DFT results

Crystal	Case	Functional	Remark	Result
bilayer of GaSe-type Ga2SSe (Se-Ga-Ga-S from the bottom) on ZrS2 midway between AbC AccA and AbC BaaB stacking	sites lettered from the bottom, anions in capitals, strained to a common lattice	rev-vdW-DF2	not checked against measurements; sensitive to the choice of valence shells	energy relative to AbC AccA stacking 20.29 meV per unit cell; interlayer separation measured between the facing planes of atoms 3.191 Å
bilayer of GaSe-type Ga2SeTe (Se-Ga-Ga-Te from the bottom) on SnSe2 with its upper layer shifted 7/12 of the cell's long diagonal from AbC CbbC stacking	sites lettered from the bottom, anions in capitals, strained to a common lattice, AbC AccA is at 1/3	r2SCAN+rVV10	not checked against measurements	energy relative to AbC AccA stacking 11.55 meV per unit cell; interlayer separation measured between the facing planes of atoms 3.263 Å; electrostatic potential of the top vacuum region relative to the bottom one 381.7 mV
bilayer of GaSe-type GaInS2 (S-Ga-In-S from the bottom) on HfSe2 midway between AbC AccA and AbC BaaB stacking	sites lettered from the bottom, anions in capitals, strained to a common lattice	rev-vdW-DF2	not checked against measurements; sensitive to the choice of valence shells	energy relative to AbC AccA stacking 19.36 meV per unit cell; interlayer separation measured between the facing planes of atoms 3.203 Å
bilayer of GaSe-type Ga2SeTe (Te-Ga-Ga-Se from the bottom) on ZrSe2 in AbC CbbC stacking	sites lettered from the bottom, anions in capitals, strained to a common lattice	optB86b-vdW	not checked against measurements; rough, as the gap is nearly or fully closed; sensitive to the choice of valence shells	energy relative to AbC AccA stacking 86.62 meV per unit cell; interlayer separation measured between the facing planes of atoms 3.817 Å